Calculated properties

Compound, System, Theory, Remark, Result
"chlorinated rutile TiO2(110), with 2.6 terminal Cl and 2.6 bridging Cl per nm²", "F atom (bonded to 2 Ti of the surface) of reacted F2 (split into 2 × F (on Ti)), coverage 0.87 × 10¹⁴ cm⁻²", r2SCAN ΔSCF on r2SCAN+rVV10 geometries, not checked against measurements; other products may be lower, core-level F 1s binding-energy shift (relative to F bonded to F in gaseous F2) -5.63 eV; initial-state part of the F 1s shift (relative to F bonded to F in gaseous F2) -2.05 eV; final-state (screening) part of the F 1s shift (relative to F bonded to F in gaseous F2) -3.58 eV
amorphous InGaZnO₄ with a surface OH density of 6.9 nm⁻², "F atom (in F4Mo; bonded to Mo; accepting an H bond from O; one of 2 alike) of the adsorbed product of the step O-H* + O-MoF5* → (O)2MoF4* + HF (earlier: MoF6 binds at O-H and loses F as HF), coverage 0.86 × 10¹⁴ cm⁻²", PBEsol ΔSCF on r2SCAN+rVV10 geometries, "not checked against measurements; one small patch, and a learned potential made the glass; the surface is metastable, as it has a lower form; the product may have lower forms; less sure, as electrons probably drifted into a level that the hole pulls down", core-level F 1s binding-energy shift (relative to F bonded to Mo in gaseous MoF6) -3.85 eV